DFT-PBEsol run on (100)-oriented AgZnPS₄ surface in I4̄, tetragonal, 8.5 Å slab finished: E_vac − E_CBM = 3.73 eV
DFT-r2SCAN run on (112̄0)-oriented Ba₂Zn₂O₂SeTe surface in P3m1, trigonal, 4.2 Å slab finished: E_vac − E_CBM = 1.50 eV
DFT-HSE06 run on cotunnite PbCl2 in Pnma, (001) surface, 5.0 Å film finished: E_vac − E_CBM = 4.67 eV
TM run on (010)-oriented CaMnF₆ surface in C2/m, monoclinic, 14.3 Å slab finished: E_vac − E_CBM = 6.01 eV